Simulation summary

When a neutral C atom on Si's site in H/Si(001)-(2×1) with ε∥ = −3.0% (A = 2.22 nm² per surface cell) is calculated with r2SCAN+rVV10, the average distance from the carbon atom in the uppermost atomic layer to the host atoms bonded to it is 1.94 Å, the bond length averaged over all bonds from a second-atomic-layer C atom to the host lattice is 1.94 Å, the mean length of the C atom's bonds to the host (in the third atomic layer (between the dimer rows)) is 1.99 Å, the mean length of the C atom's bonds to the host (in the third atomic layer (under a dimer row)) is 1.95 Å, the mean length of the C atom's bonds to the host (in the fourth atomic layer (between the dimer rows)) is 1.99 Å and the mean length of the C atom's bonds to the host (in the fourth atomic layer (under a dimer row)) is 1.96 Å.
We ran r2SCAN+rVV10 on a neutral C atom on Ge's site in biaxially strained (−3.0%) clean Ge(001)-(2×1) (A = 1.20 nm² per surface cell) and found that its mean length of the C atom's bonds to the host (in the ninth atomic layer) is 2.07 Å.
When a neutral C atom on P's site in clean GaP(001)-2×4 with mixed dimers (2.36 nm² cell) is calculated with r2SCAN+rVV10 (remark: includes a rearrangement of the surface), the average distance from the carbon atom in the uppermost atomic layer to the host atoms bonded to it is 2.00 Å.
When a neutral C atom on N's site in unpassivated clean GaN(10-10) surface (A = 1.32 nm² per surface cell) is calculated with r2SCAN+rVV10, the average distance from the carbon atom in the uppermost atomic layer to the host atoms bonded to it is 1.92 Å, the bond length averaged over all bonds from a second-atomic-layer C atom to the host lattice is 1.95 Å, the average C–host bond length for C in the third atomic layer is 1.99 Å, the mean length of the C atom's bonds to the host (in the fourth atomic layer) is 1.97 Å and the mean bond length ⟨d(C–host)⟩ for C at a site in the 6th atomic layer is 1.97 Å.